At the r2SCAN+rVV10 level, the band of the Hf-N stretch of NH2 bonded to Hf and N (one mode per cell) at the reacting site after the step O-HfCl3* + N2H4 → O-HfCl2(NHNH2)* + HCl (earlier: HfCl4 binds at O-H and loses Cl as HCl) on α-cristobalite SiO2(101) surface with 4.9 single silanol groups per nm² (simulation cell of 1.6 nm²) (remark: the product may have lower forms) shows an average bond length for the stretching mode of 2.276 angstrom and a longitudinal Cartesian force constant between the bonded atoms of 6.0 eV/Å².